crystal & space group & case & functional & E$_{vac}$ − E$_{VBM}$ [eV] \\
\hline
beryllium mercury telluride (BeHg$_{4}$Te$_{5}$) & Cm & (010)-oriented surface, 6.7 Å film & r2SCAN & 5.2 \\
MgCd2SSe2 & Imm2 & (010) surface, 12.6 Å film & r2SCAN & 6.3 \\
CdGeBr4 & C2/m & sheet, 2 layers & N12 & 6.3 \\
InAl3As3Sb & Cm & (010) surface, 6.3 Å film & PBEsol & 5.2 \\